With r2SCAN meta-GGA, we obtain for CaNbO2N in #9 a volume of 12.7 Å³ per atom.
Calculations on CoMoN2 in #194 (non-spin-polarized) with r2SCAN meta-GGA yield a volume of 9.0 Å³ per atom.
With GGA-PBE, we obtain for PtGaSi in #62 a volume of 17.1 Å³ per atom.
Calculations on NaYb3N in #194 with r²SCAN+rVV10 yield a volume of 27.0 Å³ per atom.
Calculations on Bi2SeI in #166 with rev-vdW-DF2 yield a volume of 35.2 Å³ per atom.
With r²SCAN+rVV10, we obtain for Sn4O(PO4)2 in I-4 a volume of 16.1 Å³ per atom.
Calculations on LiRh6P4 in #187 with r2SCAN meta-GGA yield a volume of 13.6 Å³ per atom.
With r2SCAN meta-GGA, we obtain for Ba2PbNbO6 in #225 a volume of 15.7 Å³ per atom.
With GGA-PBEsol, we obtain for Pt6In2B in #225 a volume of 15.2 Å³ per atom.
With r2SCAN meta-GGA, we obtain for AgHgPS4 in Pc a volume of 23.7 Å³ per atom.
Calculations on CsTa2O5F in I-4m2 with r²SCAN+rVV10 yield a volume of 16.1 Å³ per atom.
Calculations on Li2GeP2 in #43 with r2SCAN meta-GGA yield a volume of 18.3 Å³ per atom.
With r2SCAN meta-GGA, we obtain for Ti2AlN in P63/mmc a volume of 13.1 Å³ per atom.
Calculations on Ge4Si in #88 with r²SCAN+rVV10 yield a volume of 22.0 Å³ per atom.
Calculations on Cs4PtAu3 in #164 with r²SCAN+rVV10 yield a volume of 37.5 Å³ per atom.
Calculations on Ni3PdBe4 in Im-3m with r2SCAN meta-GGA yield a volume of 9.4 Å³ per atom.